Computed values

Task: estimate the RPBE//rev-vdW-DF2 result for H2O* on Mo(321) at an acac precoverage of 1.8 nm⁻² (1.67 nm² cell, acac: acetylacetonate) (remark: the same calculation in rev-vdW-DF2 missed its lab check on clean surfaces; the layer has a lower arrangement that the search missed; the clean surface's cell may differ in width).
Answer: change in adsorption energy from the clean surface (positive if weaker) 0.52 eV

Q: What does RPBE//rev-vdW-DF2 give for HCO adsorbed on Ru(0001) precovered with 1.3 hfac per nm² (1.59 nm² cell, hfac: hexafluoroacetylacetonate) (remark: the same calculation in rev-vdW-DF2 missed its lab check on clean surfaces; an adsorbed state may be short-lived; the clean surface's cell may differ in width)?
A: The change in adsorption energy from the clean surface (positive if weaker) is 0.01 eV.